DFT results

crystal, symmetry, system, functional, remark, result
alpha-caustic soda, Cmcm, electrons as charge carriers, HSE06 + SOC, -, thermopower S with 1e+18 carriers/cm³ at 900 K -550 uV/K; thermopower S with 1e+19 carriers/cm³ at 900 K -353 uV/K; thermopower S with 1e+20 carriers/cm³ at 900 K -168 uV/K
TeOF₂, P2₁, holes, r²SCAN + SOC, -, thermopower S with 1e+18 carriers/cm³ at 900 K 777 uV/K; thermopower S with 1e+19 carriers/cm³ at 900 K 578 uV/K; thermopower S with 1e+20 carriers/cm³ at 900 K 381 uV/K; thermopower S with 1e+21 carriers/cm³ at 900 K 188 uV/K
BaNi₂P₄, Immm, holes, r²SCAN + SOC, "The undoped crystal's own electrons and holes change the coefficient by 10 μV/K or more up to 10²¹ per cm³ at 300 K, up to 10²¹ at 600 K and up to 10²¹ at 900 K, and the second set's often at heavier doping and lower temperature too. Those values hang on the overlap, and on giving electrons and holes the same relaxation time. r2SCAN can close a real gap. HSE06 gives these bands no gap", thermopower S with 1e+18 carriers/cm³ at 900 K 16 uV/K; thermopower S with 1e+19 carriers/cm³ at 900 K 16 uV/K; thermopower S with 1e+20 carriers/cm³ at 900 K 17 uV/K; thermopower S with 1e+21 carriers/cm³ at 900 K 17 uV/K
Cs₃TiF₇, P4/mbm, electrons as charge carriers, r²SCAN + SOC, "The electrons are so heavy that they may hop rather than move in bands, which the calculation assumes", thermopower S with 1e+18 carriers/cm³ at 900 K -868 uV/K; thermopower S with 1e+19 carriers/cm³ at 900 K -669 uV/K; thermopower S with 1e+20 carriers/cm³ at 900 K -471 uV/K; thermopower S with 1e+21 carriers/cm³ at 900 K -270 uV/K
CaPdF4, I4/mcm, electrons, r²SCAN + SOC, "The undoped crystal's own electrons and holes change the coefficient by 10 μV/K or more up to 10¹⁸ per cm³ at 900 K, and the second set's often at heavier doping and lower temperature too. Those values hang on the gap, and on giving electrons and holes the same relaxation time. r2SCAN usually makes a gap too narrow. HSE06 gives these bands a gap of 3.42 eV", thermopower S with 1e+18 carriers/cm³ at 900 K -789 uV/K; thermopower S with 1e+19 carriers/cm³ at 900 K -608 uV/K; thermopower S with 1e+20 carriers/cm³ at 900 K -410 uV/K; thermopower S with 1e+21 carriers/cm³ at 900 K -215 uV/K
Cu2HgSiSe4, I-42m, holes, r²SCAN + SOC, "The undoped crystal's own electrons and holes change the coefficient by 10 μV/K or more up to 10¹⁸ per cm³ at 300 K, up to 10¹⁹ at 600 K and up to 10²⁰ at 900 K, and the second set's often at heavier doping and lower temperature too. Those values, of which some even have their sign reversed, hang on the gap, and on giving electrons and holes the same relaxation time. r2SCAN usually makes a gap too narrow. HSE06 gives these bands a gap of 0.88 eV", thermopower S with 1e+18 carriers/cm³ at 900 K -101 uV/K; thermopower S with 1e+19 carriers/cm³ at 900 K -16 uV/K; thermopower S with 1e+20 carriers/cm³ at 900 K 310 uV/K; thermopower S with 1e+21 carriers/cm³ at 900 K 181 uV/K
Ba₂SnOF₆, Cc, holes, r²SCAN + SOC, "The holes are so heavy that they may hop rather than move in bands, which the calculation assumes", thermopower S with 1e+18 carriers/cm³ at 900 K 781 uV/K; thermopower S with 1e+19 carriers/cm³ at 900 K 582 uV/K; thermopower S with 1e+20 carriers/cm³ at 900 K 384 uV/K; thermopower S with 1e+21 carriers/cm³ at 900 K 181 uV/K
MoSb₂O₆, P1̄, holes, HSE06 + SOC, -, thermopower S with 1e+18 carriers/cm³ at 900 K 733 uV/K; thermopower S with 1e+19 carriers/cm³ at 900 K 535 uV/K; thermopower S with 1e+20 carriers/cm³ at 900 K 337 uV/K; thermopower S with 1e+21 carriers/cm³ at 900 K 142 uV/K
InAlO₃, R3̄, electrons as charge carriers, r²SCAN + SOC, -, thermopower S with 1e+18 carriers/cm³ at 900 K -486 uV/K; thermopower S with 1e+19 carriers/cm³ at 900 K -291 uV/K; thermopower S with 1e+20 carriers/cm³ at 900 K -121 uV/K
RhAsS4, C2/m, holes, r²SCAN + SOC, "The undoped crystal's own electrons and holes change the coefficient by 10 μV/K or more up to 10¹⁹ per cm³ at 900 K, and the second set's often at heavier doping and lower temperature too. Those values hang on the gap, and on giving electrons and holes the same relaxation time. r2SCAN usually makes a gap too narrow. HSE06 gives these bands a gap of 1.41 eV", thermopower S with 1e+18 carriers/cm³ at 900 K 147 uV/K; thermopower S with 1e+19 carriers/cm³ at 900 K 569 uV/K; thermopower S with 1e+20 carriers/cm³ at 900 K 428 uV/K; thermopower S with 1e+21 carriers/cm³ at 900 K 231 uV/K
Sr₂P₄O₁₂·6H₂O, P1̄, holes, HSE06 + SOC, "The holes are so heavy that they may hop rather than move in bands, which the calculation assumes", thermopower S with 1e+18 carriers/cm³ at 900 K 823 uV/K; thermopower S with 1e+19 carriers/cm³ at 900 K 624 uV/K; thermopower S with 1e+20 carriers/cm³ at 900 K 426 uV/K; thermopower S with 1e+21 carriers/cm³ at 900 K 229 uV/K
Au2S, Pn-3m, electrons, r²SCAN + SOC, -, thermopower S with 1e+18 carriers/cm³ at 900 K -653 uV/K; thermopower S with 1e+19 carriers/cm³ at 900 K -456 uV/K; thermopower S with 1e+20 carriers/cm³ at 900 K -270 uV/K; thermopower S with 1e+21 carriers/cm³ at 900 K -115 uV/K
RhSbS₄, C2/m, holes, r²SCAN + SOC, "The undoped crystal's own electrons and holes change the coefficient by 10 μV/K or more up to 10¹⁸ per cm³ at 900 K, and the second set's often at heavier doping and lower temperature too. Those values hang on the gap, and on giving electrons and holes the same relaxation time. r2SCAN usually makes a gap too narrow. HSE06 gives these bands a gap of 1.69 eV", thermopower S with 1e+18 carriers/cm³ at 900 K 744 uV/K; thermopower S with 1e+19 carriers/cm³ at 900 K 614 uV/K; thermopower S with 1e+20 carriers/cm³ at 900 K 416 uV/K; thermopower S with 1e+21 carriers/cm³ at 900 K 218 uV/K
rubidium beryllium borate fluoride, R3̄c, holes, HSE06 + SOC, -, thermopower S with 1e+18 carriers/cm³ at 900 K 818 uV/K; thermopower S with 1e+19 carriers/cm³ at 900 K 620 uV/K; thermopower S with 1e+20 carriers/cm³ at 900 K 422 uV/K; thermopower S with 1e+21 carriers/cm³ at 900 K 225 uV/K
potassium beryllium phosphate, Pna2₁, electrons as charge carriers, HSE06 + SOC, -, thermopower S with 1e+18 carriers/cm³ at 900 K -559 uV/K; thermopower S with 1e+19 carriers/cm³ at 900 K -362 uV/K; thermopower S with 1e+20 carriers/cm³ at 900 K -176 uV/K
BaY2Si2O7F2, P-1, holes, r²SCAN + SOC, "The holes are so heavy that they may hop rather than move in bands, which the calculation assumes", thermopower S with 1e+18 carriers/cm³ at 900 K 760 uV/K; thermopower S with 1e+19 carriers/cm³ at 900 K 561 uV/K; thermopower S with 1e+20 carriers/cm³ at 900 K 362 uV/K; thermopower S with 1e+21 carriers/cm³ at 900 K 159 uV/K
ZnBe₃Te₄, P4̄3m, electrons as charge carriers, HSE06 + SOC, -, thermopower S with 1e+18 carriers/cm³ at 900 K -681 uV/K; thermopower S with 1e+19 carriers/cm³ at 900 K -483 uV/K; thermopower S with 1e+20 carriers/cm³ at 900 K -288 uV/K; thermopower S with 1e+21 carriers/cm³ at 900 K -119 uV/K
CaGe(PO₄)₂, C2/c, electrons as charge carriers, HSE06 + SOC, -, thermopower S with 1e+18 carriers/cm³ at 900 K -629 uV/K; thermopower S with 1e+19 carriers/cm³ at 900 K -432 uV/K; thermopower S with 1e+20 carriers/cm³ at 900 K -248 uV/K; thermopower S with 1e+21 carriers/cm³ at 900 K -122 uV/K
SnNbF7, P21/m, holes, HSE06 + SOC, -, thermopower S with 1e+18 carriers/cm³ at 900 K 815 uV/K; thermopower S with 1e+19 carriers/cm³ at 900 K 616 uV/K; thermopower S with 1e+20 carriers/cm³ at 900 K 418 uV/K; thermopower S with 1e+21 carriers/cm³ at 900 K 216 uV/K
Ba3SrTa2O9, P63/m, electrons, r²SCAN + SOC, -, thermopower S with 1e+18 carriers/cm³ at 900 K -743 uV/K; thermopower S with 1e+19 carriers/cm³ at 900 K -545 uV/K; thermopower S with 1e+20 carriers/cm³ at 900 K -349 uV/K; thermopower S with 1e+21 carriers/cm³ at 900 K -167 uV/K
alpha-iron tetraphosphide, -, holes, r²SCAN + SOC, "The undoped crystal's own electrons and holes change the coefficient by 10 μV/K or more up to 10¹⁸ per cm³ at 900 K, and the second set's often at heavier doping and lower temperature too. Those values hang on the gap, and on giving electrons and holes the same relaxation time. r2SCAN usually makes a gap too narrow", thermopower S with 1e+18 carriers/cm³ at 900 K 583 uV/K; thermopower S with 1e+19 carriers/cm³ at 900 K 560 uV/K; thermopower S with 1e+20 carriers/cm³ at 900 K 366 uV/K; thermopower S with 1e+21 carriers/cm³ at 900 K 176 uV/K
metamunirite (sodium vanadium trioxide), -, holes, HSE06 + SOC, "The holes are so heavy that they may hop rather than move in bands, which the calculation assumes", thermopower S with 1e+18 carriers/cm³ at 900 K 904 uV/K; thermopower S with 1e+19 carriers/cm³ at 900 K 705 uV/K; thermopower S with 1e+20 carriers/cm³ at 900 K 507 uV/K; thermopower S with 1e+21 carriers/cm³ at 900 K 309 uV/K
SrAl₂O(BO₃)₂, R3̄c, electrons as charge carriers, r²SCAN + SOC, -, thermopower S with 1e+18 carriers/cm³ at 900 K -553 uV/K; thermopower S with 1e+19 carriers/cm³ at 900 K -356 uV/K; thermopower S with 1e+20 carriers/cm³ at 900 K -170 uV/K
TlAlO₂, Fd3̄m, electrons as charge carriers, r²SCAN + SOC, -, thermopower S with 1e+18 carriers/cm³ at 900 K -584 uV/K; thermopower S with 1e+19 carriers/cm³ at 900 K -389 uV/K; thermopower S with 1e+20 carriers/cm³ at 900 K -221 uV/K; thermopower S with 1e+21 carriers/cm³ at 900 K -150 uV/K